Simulation summary

At the r2SCAN meta-GGA level, tetragonal Hf-Mn-Ni-Al compound HfMnNiAl5 (I4mm) shows an absorption cross section per unit volume of a small sphere in water from 400 to 700 nm of 12 μm²/μm³ and an absorption cross section per unit volume of a small sphere in water from 700 to 1350 nm of 4.1 μm²/μm³.
At the r2SCAN meta-GGA level, tetragonal Ag-Sn compound Ag2Sn (I4/mmm) shows an absorption cross section per unit volume of a small sphere in water from 400 to 700 nm of 13 μm²/μm³ and an absorption cross section per unit volume of a small sphere in water from 700 to 1350 nm of 4.3 μm²/μm³.
According to r2SCAN meta-GGA, tetragonal CaCoRuAs2 (calcium cobalt ruthenium arsenide) (I-4m2) has an absorption cross section per unit volume of a small sphere in water from 400 to 700 nm of 21 μm²/μm³ and an absorption cross section per unit volume of a small sphere in water from 700 to 1350 nm of 6.4 μm²/μm³.
According to r2SCAN meta-GGA, rhombohedral LaRu3Si7 (lanthanum ruthenium silicide) (R-3c) has an absorption cross section per unit volume of a small sphere in water from 400 to 700 nm of 8.3 μm²/μm³ and an absorption cross section per unit volume of a small sphere in water from 700 to 1350 nm of 6.5 μm²/μm³.
According to r2SCAN meta-GGA, Mg3Ni2Ga9 (Immm) has an absorption cross section per unit volume of a small sphere in water from 400 to 700 nm of 9.5 μm²/μm³ and an absorption cross section per unit volume of a small sphere in water from 700 to 1350 nm of 3.2 μm²/μm³.
At the r2SCAN meta-GGA level, Ba3In2Ge3 (Cmcm) shows an absorption cross section per unit volume of a small sphere in water from 400 to 700 nm of 11 μm²/μm³ and an absorption cross section per unit volume of a small sphere in water from 700 to 1350 nm of 3.5 μm²/μm³.
According to r2SCAN+U, cubic Cu6AmO8Cl (Fm-3m) has an absorption cross section per unit volume of a small sphere in water from 400 to 700 nm of 10 μm²/μm³ and an absorption cross section per unit volume of a small sphere in water from 700 to 1350 nm of 3.1 μm²/μm³.
According to r2SCAN meta-GGA, orthorhombic lithium superoxide (LiO2) (Immm) has an absorption cross section per unit volume of a small sphere in water from 400 to 700 nm of 25 μm²/μm³ and an absorption cross section per unit volume of a small sphere in water from 700 to 1350 nm of 16 μm²/μm³.
According to r2SCAN meta-GGA, monoclinic Ba-Pt-In compound Ba3Pt4In2 (C2/m) has an absorption cross section per unit volume of a small sphere in water from 400 to 700 nm of 18 μm²/μm³ and an absorption cross section per unit volume of a small sphere in water from 700 to 1350 nm of 7.7 μm²/μm³.
At the r2SCAN meta-GGA level, tetragonal CaIr2SiAs (P4/nmm) shows an absorption cross section per unit volume of a small sphere in water from 400 to 700 nm of 18 μm²/μm³ and an absorption cross section per unit volume of a small sphere in water from 700 to 1350 nm of 6.4 μm²/μm³.
At the r2SCAN+rVV10 level, tetragonal La2SeS (P4/mmm) shows an absorption cross section per unit volume of a small sphere in water from 400 to 700 nm of 42 μm²/μm³ and an absorption cross section per unit volume of a small sphere in water from 700 to 1350 nm of 14 μm²/μm³.
At the r2SCAN meta-GGA level, monoclinic BiSc6Se5 (bismuth scandium selenide) (C2/m) shows an absorption cross section per unit volume of a small sphere in water from 400 to 700 nm of 19 μm²/μm³ and an absorption cross section per unit volume of a small sphere in water from 700 to 1350 nm of 17 μm²/μm³.
At the r2SCAN meta-GGA level, ScPt2Al4 (Pnma) shows an absorption cross section per unit volume of a small sphere in water from 400 to 700 nm of 18 μm²/μm³ and an absorption cross section per unit volume of a small sphere in water from 700 to 1350 nm of 5.8 μm²/μm³.
At the r2SCAN meta-GGA level, orthorhombic YPt2Si (yttrium platinum silicide) (Cmcm) shows an absorption cross section per unit volume of a small sphere in water from 400 to 700 nm of 12 μm²/μm³ and an absorption cross section per unit volume of a small sphere in water from 700 to 1350 nm of 5.5 μm²/μm³.
At the r2SCAN meta-GGA level, cubic Hf-Nb-Mn compound HfNbMn4 (F-43m) shows an absorption cross section per unit volume of a small sphere in water from 400 to 700 nm of 12 μm²/μm³ and an absorption cross section per unit volume of a small sphere in water from 700 to 1350 nm of 3.8 μm²/μm³.
According to r2SCAN meta-GGA, orthorhombic Y-Mg-Zn compound YMg2Zn10 (Fmmm) has an absorption cross section per unit volume of a small sphere in water from 400 to 700 nm of 9.1 μm²/μm³ and an absorption cross section per unit volume of a small sphere in water from 700 to 1350 nm of 3.0 μm²/μm³.
According to r2SCAN meta-GGA, orthorhombic Ca-Mg compound Ca3Mg5 (Cmmm) has an absorption cross section per unit volume of a small sphere in water from 400 to 700 nm of 29 μm²/μm³ and an absorption cross section per unit volume of a small sphere in water from 700 to 1350 nm of 4.6 μm²/μm³.
According to r2SCAN meta-GGA, monoclinic Ca-Cu-Sn compound Ca6Cu2Sn7 (C2/m) has an absorption cross section per unit volume of a small sphere in water from 400 to 700 nm of 16 μm²/μm³ and an absorption cross section per unit volume of a small sphere in water from 700 to 1350 nm of 7.2 μm²/μm³.
At the r2SCAN meta-GGA level, hexagonal Ti2AgC (titanium silver carbide) (P6_3/mmc) shows an absorption cross section per unit volume of a small sphere in water from 400 to 700 nm of 19 μm²/μm³ and an absorption cross section per unit volume of a small sphere in water from 700 to 1350 nm of 5.3 μm²/μm³.
According to r2SCAN meta-GGA, rhombohedral Zr-Ni-Sn compound Zr2Ni3Sn2 (R3m) has an absorption cross section per unit volume of a small sphere in water from 400 to 700 nm of 10 μm²/μm³ and an absorption cross section per unit volume of a small sphere in water from 700 to 1350 nm of 4.3 μm²/μm³.
At the r2SCAN meta-GGA level, tetragonal La-Pd-Ag-Zn compound La2Pd4AgZn3 (P-4m2) shows an absorption cross section per unit volume of a small sphere in water from 400 to 700 nm of 23 μm²/μm³ and an absorption cross section per unit volume of a small sphere in water from 700 to 1350 nm of 4.9 μm²/μm³.
At the r2SCAN meta-GGA level, orthorhombic Pt-Zn compound Pt2Zn3 (Fdd2) shows an absorption cross section per unit volume of a small sphere in water from 400 to 700 nm of 18 μm²/μm³ and an absorption cross section per unit volume of a small sphere in water from 700 to 1350 nm of 5.8 μm²/μm³.
At the r2SCAN meta-GGA level, tetragonal Ti-Mo-Co compound Ti3MoCo2 (P4/mmm) shows an absorption cross section per unit volume of a small sphere in water from 400 to 700 nm of 9.5 μm²/μm³ and an absorption cross section per unit volume of a small sphere in water from 700 to 1350 nm of 4.3 μm²/μm³.
According to r2SCAN meta-GGA, orthorhombic Co-Zn-Ga compound CoZnGa4 (Ibam) has an absorption cross section per unit volume of a small sphere in water from 400 to 700 nm of 11 μm²/μm³ and an absorption cross section per unit volume of a small sphere in water from 700 to 1350 nm of 3.7 μm²/μm³.